At the DFT (r2SCAN) level, monoclinic Li3Ag8 (C2/m) shows a mean atomic volume of 16.5 A^3/atom.
According to DFT (r2SCAN), Pd substituting for Ge in GeSe2 (I-42d) (1 in 16) has a theoretical largest gap near EF of 0.807 eV and a theoretical energy gap between occupied and unoccupied states of 0.395 eV. In the lab, undoped GeSe2 (amorphous) shows an optical gap of 2.18 eV (298 K, Tauc gap).
According to hybrid DFT (HSE06), the (010) facet of orthorhombic Cu5Zn6 (Immm) (9.4 Å thick film) (remark: doubtful: it includes the strain energy of another functional's geometry) has a surface energy per unit area of 1.27 J/m².
According to r2SCAN+SOC, a neutral copper-on-arsenic antisite (Cu_As) in monoclinic CsCuAs (C2/m) (36-atom supercell, elemental reference states) (remark: doubtful: it includes the strain energy of another functional's geometry) has a formation energy of 2.24 eV.
According to HISS, a zinc dopant on a silicon site (Zn_Si) in orthorhombic Nb5Si2P (Fmmm) (sublattice concentration 1/8) has an electronic density of states near the Fermi level (within about 0.4 eV) of 0.348 states/eV per atom.
According to DFT (r2SCAN), a neutral Cu-on-Se antisite (3-fold site) in Pt4CuSe8 (R-3m) (26-atom cell) has an electronic density of states near the Fermi level (within about 0.4 eV) of 0.357 states/eV per atom.
According to hybrid DFT (HSE06), triclinic Cd2Zn3HgS5Te (P1) has a ΔEf of -0.71 eV per atom.
At the DFT (r2SCAN) level, a vanadium dopant on a tungsten site in rhombohedral WSi4C5 (R3m) (sublattice concentration 1/4) shows an a of 3.094 Å, a c lattice constant of 39.13 Å, a ⟨d⟩ from the doped site to its 4 NNs of 1.963 Å and a relative change in volume per atom of -0.507 %.
At the DFT (r2SCAN) level, a zirconium dopant on a tantalum site (Zr_Ta) in monoclinic TaRh (P21/m) (sublattice concentration 1/16) shows an electronic density of states near the Fermi level (within about 0.4 eV) of 0.665 states/eV per atom.
At the hybrid DFT (HSE06) level, an antimony dopant on a silicon site (Sb_Si) (site 4 of 5) in trigonal MoSi5C6 (P3m1) (sublattice concentration 1/20) shows a ΔE_sub of 3.93 eV.
At the SevenNet-l3i5 (machine-learned potential) level, Zr2BiO2 (I4/mmm) shows a mean atomic volume of 17.1 A^3/atom.
At the hybrid DFT (HSE06) level, the (10-11) surface of Zr5C4 (R-3m) (5.7 Å film) shows an electron work function of 3.33 eV.
At the SevenNet-l3i5+D3(BJ) (machine-learned potential) level, monoclinic In3GaAl2Te6 (Cm) shows a mean atomic volume of 32.2 A^3/atom.
At the DFT-LDA level, orthorhombic SrAu2SnS4 (I222) (remark: doubtful: it includes the strain energy of another functional's geometry) shows a ΔEf of -0.74 eV per atom.
According to evGW0@PBEsol, orthorhombic Ag3AsS4 (Pmn21) has a theoretical energy gap between occupied and unoccupied states of 0.871 eV.
According to DFT (r2SCAN), orthorhombic VFe3 (Fmmm) (remark: doubtful) has an electronic density of states near the Fermi level (within about 0.4 eV) of 0.533 states/eV per atom, a spin polarisation near the Fermi level of -42.04 % and a largest single-site spin moment (m_max) of 2.535 μ_B.